{"formula": "ordered Cd0.2Zn0.8S0.4Se0.6", "sg": "Imm2, no. 44", "case": "-3% biaxial strain in the (100) plane", "xc": "PBEsol+D3(BJ)", "calculated direct gap Eg,dir [eV]": 1.462}
{"formula": "CdTaNi2", "sg": "P4/mmm, no. 123", "xc": "HSEsol", "remark": "without LO-TO splitting", "top zone-centre optical mode [cm⁻¹]": 237}